According to DFT-PBEsol, an uncharged 180° domain wall in an SnS-type monolayer of SiSe (started between two rows, two walls per 10 cells) (remark: not checked against measurements; the gap closes, so it's sensitive to the k-mesh; the wall may be at a saddle, and functionals differ widely) has a domain wall energy (negative if stripe domains are favored) of 59.63 meV/Å.

According to rev-vdW-DF2, CH3CH2CH2* → CH3CHCH2* + H* on Si/Ti-terminated Ti5Si3(0001) (remark: not checked against measurements; the program warned about an electronic state) has a Δ_rE for separately adsorbed species of -0.68 eV.